Calculated properties

When an YPd4Sb2(0 0 1) slab (No. 136) (4.3 Å film) is calculated with r²SCAN, the specific surface energy is 1.09 J m-2.

We ran WC on SrEuMg2Bi4 (No. 63) (remark: doubtful: it includes the strain energy of another functional's geometry) and found that its mixing enthalpy with respect to I4/mmm EuMgBi2 and I4/mmm SrMgBi2 is 4.640 meV atom⁻¹.

We ran OFR2 on Rh on the Nb site (Rh_Nb) in D022 NbAl3 (1 in 9) (remark: doubtful: it includes the strain energy of another functional's geometry) and found that its substitutional energy is 0.42 eV.

When a Mg2LaZn2(1 0 0) slab (No. 139) (6.5 Å film) is calculated with r²SCAN, the workfunction is 3.29 eV.

When a ScAlO3 perovskite(1 0 0) slab (7.8 Å film) is calculated with r²SCAN+D3(BJ), the specific surface energy is 2.14 J m-2.

We ran rev-vdW-DF2 on ZrPtSe3Te (No. 8) and found that its volume is 24.6 A^3/atom.

We ran r²SCAN on an ordered In0.2Al0.8P(1 0 0) slab (No. 82) (13.1 Å film) and found that its IP is 5.25 eV.

When a neutral W-on-Ru antisite in NbWRuCo5 (Pmm2) (32-atom cell, from the pure elements) is calculated with r²SCAN, the ΔE_f is 0.89 eV.

We ran PET-OMat-S (machine-learned potential) on a neutral Au vacancy defect (v_Au) in NiAu2Sb6 (No. 162) (27-atom cell, from the pure elements) and found that its ΔE_f is 0.80 eV.

When neutral Bi on the Li site (Bi_Li) (site 1 of 2) in NaLi2BiBr6 (No. 146) (40-atom cell, from the pure elements) is calculated with MACE-MPA-0 (machine-learned potential), the ΔE_f is 3.67 eV.

We ran r²SCAN on CuGe2As3 (No. 9) and found that its a is 6.844 Å, its unit-cell parameter b is 11.89 Å, its unit-cell edge length c is 6.863 Å, its crystallographic density D_x is 5.463 g/cm³, its average nearest-neighbor distance ⟨d_NN⟩ is 2.372 Å and its conventional unit cell angle β is 109.2 °.

We ran optB88-vdW on HfNbCSn (No. 164) and found that its D(E) averaged from about 0.4 eV below to about 0.4 eV above E_F is 0.389 states/eV per atom.

When the (010) surface of InGaAlP3 (Cc) (5.9 Å film) is calculated with WC (remark: doubtful: it includes the strain energy of another functional's geometry), the specific surface energy is 0.96 J m-2.

We ran r²SCAN on Y4GaTeSe2 (No. 10) and found that its D(E) averaged from about 0.4 eV below to about 0.4 eV above E_F is 0.350 states/eV per atom.

When a sheet of HfZrSeTe3 (Cm) (1 layer) is calculated with r²SCAN+D3(BJ), the workfunction is 4.87 eV.

When Mg2MnAu9 (P4/mmm) is calculated with HISS, the spin polarization P close to the Fermi level is -6.93 % and the max. atomic spin moment m_s is 4.686 μB.

When a (100) thin film of CaCo4As2 (about 14 Å thick (on the ordered crystal's own axes), with Sb for the outermost As) is calculated with r²SCAN, the magnetization M is 0.77 Bohr magnetons per atom.

When Y2Fe3Si (No. 194) is calculated with PET-OMat-S (machine-learned potential), the elastic modulus C44 is 43.32 GPa, the VRH Poisson's ratio is 0.228, the longitudinal sound velocity v_l (polycrystalline) is 4.785 km/s, the S-wave velocity of the polycrystalline material is 2.839 km/s and the Debye temperature derived from elastic moduli is 372.8 K.

When a Ca2H3Br(11-20) slab (No. 164) (11.6 Å film) is calculated with SCAN (remark: doubtful: it includes the strain energy of another functional's geometry), the specific surface energy is 0.58 J m-2.

We ran GGA-PBEsol on AuAlS2 (No. 15) and found that its bulk modulus is 84 GPa.

When a MnZrS3(0 0 1) slab (No. 11) (14.4 Å film) is calculated with GGA-PBEsol, the magnetization M is 0.97 Bohr magnetons per atom.

We ran vdW-DF-cx on a neutral O vacancy defect (v_O) (site 3 of 4) in CdZn6O7 (No. 5) (28-atom cell) and found that its calculated largest E_g near the Fermi energy is 1.399 eV and its calculated HOMO-LUMO gap is 1.399 eV.

We ran r²SCAN on a ScHfN2(1 1 0) slab (No. 123) (4.5 Å film) and found that its average nearest-neighbor distance ⟨d_NN⟩ is 2.187 Å, its vertical distance between the film's topmost and bottommost nuclei is 2.244 Å and its minimum interatomic distance is 2.156 Å.

When HfTa2WC4 (P2/m) is calculated with MACE-MPA-0 (machine-learned potential), the volume is 11.2 A^3/atom.